With r2SCAN, we obtain for a (100) slab of MgS5Zn4 [Cmc21] an ionization potential of 6.5 eV.
Calculations on a (110) slab of MgO27Zn26 [F-43m] with r2SCAN yield an ionization potential of 6.1 eV.